HSE06 predicts that the (100) GdOs2Si2 surface [I4/mmm, No. 139] (d_slab = 4.1 Å) has a net magnetic moment μ of 1.6 μB/atom.